First-principles data

Within r²SCAN+SOC, a neutral Ti-on-W antisite in monoclinic HfTiWGe$_{6}$ (P2) (36-atom cell, from the pure elements) (remark: doubtful: it includes the strain energy of another functional's geometry) is found to have a formation enthalpy of -1.65 eV.

A neutral Pt vacancy (site 2 of 4) in Ti2PtNiGe2 (Pm) (48-atom cell, from the pure elements) was studied in r²SCAN+rVV10, where its formation enthalpy equals 2.93 eV.